Computed values

Compound  System  Functional  Remark  E_rxn (non-interacting products minus non-interacting reactants) [eV]  Reaction energy from separated reactants to separated products at the most favorable site found [eV]  Energy of reaction from infinitely separated reactants to surface-bound products prior to desorption [eV]
α-cristobalite SiO2(101) with 4.9 NH2 per nm²  etch step (*O)3SiF + HF(g) + H2O(g) → (*O)2SiF2 + *OH + H2O(g) (HF breaking the Si-O back bond, with H2O as the proton's relay), 1.63 nm² cell  r2SCAN+rVV10  not checked against measurements; the surface is metastable, as it has a lower form  0.00  -0.51  -0.49